Simulation summary

[HSE] oxygen vacancy with incorporated sulfur near the interface between amorphous HfO2 and the amorphous SiO2 beneath it, 1.2 Å deep in a-HfO2, measured from interface 1 (remark: one site in one model; shallow levels aren't counted; the passivant doesn't stay bonded at the defect; the defect moves or rebonds away from this site; includes a wider rearrangement of the stack; a more oxidized form may be more stable): most stable defect charge state with the Fermi energy at the amorphous HfO2 valence-band edge = 6 e, stable charge state with the Fermi level at the conduction band minimum of a-HfO2 = 0.00 e